Computed values

| Formula | Symmetry | Case | Method | Result |
|---|---|---|---|---|
| monoclinic C6H7NSe3 | P2_1/m, No. 11 | - | r2SCAN+D3(BJ) | cell volume per atom 12.9 Å³ per atom |
| rhombohedral GaInSc2O6 | R3, No. 146 | +1.5% uniaxial strain along [11-20], other dimensions held | r2SCAN | total energy per atom referenced to zero strain 2.386 meV atom⁻¹; uniaxial stress (tension positive) 4.778 GPa |